Simulation summary

| Compound | Space group | Case | Theory | Result | experiment |
|---|---|---|---|---|---|
| CsMoBr4 | P2/m | - | DFT (r2SCAN) | D<sub>calc</sub> 4.21 g cm⁻³; formation energy with respect to competing phases 22 meV/atom; cohesion energy 3.19 eV per atom | - |
| GaNbO4 | P21/c | - | DFT (r2SCAN) | D<sub>calc</sub> 5.75 g cm⁻³; cohesion energy 5.94 eV per atom | - |
| Nb<sub>4</sub>N<sub>5</sub> | I4/m, tetragonal | - | DFT (r2SCAN) | D<sub>calc</sub> 7.24 g cm⁻³; formation energy with respect to competing phases 26 meV/atom; cohesion energy 6.75 eV per atom; DOS at E<sub>F</sub> 0.20 per eV per atom | - |
| Al<sub>2</sub>GaTi | I4/mmm, tetragonal | - | DFT (r2SCAN) | D<sub>calc</sub> 4.56 g cm⁻³; formation energy with respect to competing phases -2 meV/atom; cohesion energy 4.12 eV per atom; DOS at E<sub>F</sub> 0.36 per eV per atom | - |
| Nd<sub>3</sub>CaTe<sub>4</sub> | R-3m, rhombohedral | - | DFT (r2SCAN) | D<sub>calc</sub> 6.34 g cm⁻³; formation energy with respect to competing phases 8 meV/atom; DOS at E<sub>F</sub> 0.51 per eV per atom | - |
| WMoO6 | R3 | - | DFT (r2SCAN) | D<sub>calc</sub> 5.78 g cm⁻³; formation energy with respect to competing phases 12 meV/atom; cohesion energy 6.01 eV per atom | - |
| SnBi2Sb2 | P3m1 | - | r²SCAN+rVV10 | D<sub>calc</sub> 8.26 g cm⁻³; formation energy with respect to competing phases 30 meV/atom; cohesion energy 2.81 eV per atom; DOS at E<sub>F</sub> 0.30 per eV per atom | - |
| trigonal ZnB₄N₄ | P-3m1, no. 164 | - | r²SCAN+rVV10 | D<sub>calc</sub> 3.13 g cm⁻³; formation energy with respect to competing phases 17 meV/atom; cohesion energy 6.36 eV per atom; DOS at E<sub>F</sub> 0.03 per eV per atom | - |
| RuSi<sub>3</sub>B<sub>4</sub>C<sub>3</sub> | P3m1, trigonal | - | DFT (r2SCAN) | D<sub>calc</sub> 4.13 g cm⁻³; formation energy with respect to competing phases 243 meV/atom; cohesion energy 6.20 eV per atom; DOS at E<sub>F</sub> 0.25 per eV per atom | - |
| Al<sub>9</sub>Zr<sub>10</sub>C<sub>16</sub> | P6<sub>3</sub>mc, hexagonal | - | DFT (r2SCAN) | D<sub>calc</sub> 5.20 g cm⁻³; formation energy with respect to competing phases 40 meV/atom; cohesion energy 6.70 eV per atom; DOS at E<sub>F</sub> 0.14 per eV per atom | - |
| AlNi<sub>2</sub>Ge<sub>2</sub> | P3m1, trigonal | - | r²SCAN+rVV10 | D<sub>calc</sub> 7.05 g cm⁻³; formation energy with respect to competing phases 119 meV/atom; cohesion energy 4.60 eV per atom; DOS at E<sub>F</sub> 0.40 per eV per atom | - |
| Pr<sub>2</sub>Cs<sub>4</sub>Se<sub>3</sub>S<sub>4</sub> | P2, monoclinic | - | DFT (r2SCAN) | D<sub>calc</sub> 4.45 g cm⁻³; formation energy with respect to competing phases 33 meV/atom | - |
| MgSc<sub>3</sub>C | Pm-3m, cubic | - | DFT (LDA) | D<sub>calc</sub> 3.08 g cm⁻³; formation energy with respect to competing phases -14 meV/atom; DOS at E<sub>F</sub> 1.54 per eV per atom | - |
| AuK | Cmcm, orthorhombic | - | DFT (r2SCAN) | D<sub>calc</sub> 6.08 g cm⁻³; cohesion energy 2.47 eV per atom | - |
| ZrS<sub>3</sub> | P2<sub>1</sub>/m, monoclinic | - | r²SCAN+rVV10 | D<sub>calc</sub> 3.72 g cm⁻³; formation energy with respect to competing phases -92 meV/atom; cohesion energy 5.24 eV per atom | density = 3.82 g/cm³ |
| InMg<sub>5</sub>As | P4/mmm, tetragonal | - | r²SCAN+rVV10 | D<sub>calc</sub> 3.34 g cm⁻³; formation energy with respect to competing phases 150 meV/atom; cohesion energy 2.30 eV per atom; DOS at E<sub>F</sub> 0.37 per eV per atom | - |
| YInSn2 | P4/mmm | - | DFT (PBEsol) | D<sub>calc</sub> 7.43 g cm⁻³; formation energy with respect to competing phases 4 meV/atom; DOS at E<sub>F</sub> 0.46 per eV per atom | - |
| Mg4HgCd3Zn4As8 | I41 | - | DFT (r2SCAN) | D<sub>calc</sub> 5.36 g cm⁻³; formation energy with respect to competing phases 40 meV/atom; cohesion energy 2.33 eV per atom | - |
| CoPrCsS<sub>3</sub> | Cmcm, orthorhombic | - | r²SCAN+rVV10 | D<sub>calc</sub> 4.19 g cm⁻³; formation energy with respect to competing phases 32 meV/atom | - |
| Chevrel-type Mo<sub>6</sub>NaS<sub>8</sub> | - | - | DFT (r2SCAN) | D<sub>calc</sub> 5.10 g cm⁻³; formation energy with respect to competing phases 5 meV/atom; cohesion energy 4.79 eV per atom; DOS at E<sub>F</sub> 0.55 per eV per atom | - |
| Cu<sub>3</sub>Si | Pm-3m, cubic | - | DFT (PBEsol) | D<sub>calc</sub> 7.87 g cm⁻³; formation energy with respect to competing phases 22 meV/atom; DOS at E<sub>F</sub> 0.29 per eV per atom | - |
| AgCsSiTe<sub>3</sub> | P2<sub>1</sub>3, cubic | - | DFT (r2SCAN) | D<sub>calc</sub> 4.59 g cm⁻³; formation energy with respect to competing phases 67 meV/atom; cohesion energy 2.95 eV per atom | - |
| InBr | Cmcm, orthorhombic | - | DFT (r2SCAN) | D<sub>calc</sub> 4.97 g cm⁻³; formation energy with respect to competing phases -25 meV/atom; cohesion energy 2.63 eV per atom | density = 4.96 g/cm³ (orthorhombic) |
| InY<sub>4</sub>S<sub>3</sub> | Pm-3m, cubic | - | DFT (r2SCAN) | D<sub>calc</sub> 5.00 g cm⁻³; formation energy with respect to competing phases 75 meV/atom; cohesion energy 5.25 eV per atom; DOS at E<sub>F</sub> 0.26 per eV per atom | - |
| chalcopyrite BeSiN<sub>2</sub> | - | - | r²SCAN+rVV10 | D<sub>calc</sub> 3.26 g cm⁻³; formation energy with respect to competing phases -148 meV/atom; cohesion energy 6.03 eV per atom | BeSiN2 (wurtzite, P63mc): density = 3.12 g/cm³ (pycnometric) |
| Hg<sub>2</sub>Ag<sub>3</sub>AsI<sub>4</sub> | I-4m2, tetragonal | - | DFT (r2SCAN) | D<sub>calc</sub> 6.18 g cm⁻³; formation energy with respect to competing phases 34 meV/atom; cohesion energy 1.97 eV per atom | - |
| InBiTe<sub>2</sub> | R3m, rhombohedral | - | DFT (r2SCAN) | D<sub>calc</sub> 6.75 g cm⁻³; formation energy with respect to competing phases 100 meV/atom; cohesion energy 2.56 eV per atom | - |
| hexagonal RbTaS₂ | P6₃/mmc, no. 194 | - | DFT (r2SCAN) | D<sub>calc</sub> 6.55 g cm⁻³; formation energy with respect to competing phases 108 meV/atom; cohesion energy 4.92 eV per atom | - |
| LiTi4Ru6SnSb3 | R3m | no spin | r²SCAN+rVV10 | D<sub>calc</sub> 8.99 g cm⁻³; cohesion energy 5.47 eV per atom | - |
| TlCs<sub>2</sub>AsTe<sub>3</sub> | P2<sub>1</sub>3, cubic | - | r²SCAN+rVV10 | D<sub>calc</sub> 5.22 g cm⁻³; formation energy with respect to competing phases 19 meV/atom; cohesion energy 2.76 eV per atom | - |
| IrPtO<sub>2</sub> | R-3m, rhombohedral | - | DFT (r2SCAN) | D<sub>calc</sub> 14.04 g cm⁻³; formation energy with respect to competing phases 271 meV/atom; cohesion energy 5.06 eV per atom; DOS at E<sub>F</sub> 0.11 per eV per atom | - |
| Al<sub>5</sub>ScN<sub>4</sub> | P3m1, trigonal | - | DFT (r2SCAN) | D<sub>calc</sub> 3.10 g cm⁻³; cohesion energy 5.35 eV per atom; DOS at E<sub>F</sub> 0.136 per eV per atom | - |